First-principles data

HSE06 on r²SCAN+rVV10 geometries run on layered hexagonal (held flat) ZnO with Ce on 2.08% of the cation sites and compensating vacancies on 2.08% of the cation sites, stress-free, one quasi-random Zn46CeO48 cell (remark: not checked against measurements) finished: VBM relative to wurtzite, aligned at the anions = -0.09 eV, LUMO level relative to the wurtzite phase's LUMO, aligned at the anions = 0.04 eV
HSE06 on r²SCAN+rVV10 geometries run on layered hexagonal Al0.67Sc0.33N alloyed with Mg and Si (8.33% and 8.33% of the cation sublattice, respectively), flat layers imposed, zero external stress, random alloy modelled by one Al24Sc16Si4Mg4N48 SQS (remark: not checked against measurements) finished: VBM relative to wurtzite, aligned at the anions = 0.79 eV, LUMO level relative to the wurtzite phase's LUMO, aligned at the anions = -0.33 eV
HSE06 on r²SCAN+rVV10 geometries run on layered h-Al0.75Sc0.25N (constrained flat) doped with 2.08 cat.% Hf and with C on 2.08% of the anion sites, zero external stress, random alloy modelled by one Al35Sc12HfCN47 SQS (remark: not checked against measurements) finished: VBM relative to wurtzite, aligned at the anions = 0.73 eV, LUMO level relative to the wurtzite phase's LUMO, aligned at the anions = -0.30 eV
HSE06 on r²SCAN+rVV10 geometries run on zinc blende GaN with Sr on 16.7% of the cation sites and Ge on 16.7% of the cation sites, stress-free, one quasi-random Ga32Sr8Ge8N48 cell (remark: not checked against measurements) finished: VBM relative to wurtzite, aligned at the anions = 0.08 eV, LUMO level relative to the wurtzite phase's LUMO, aligned at the anions = -0.06 eV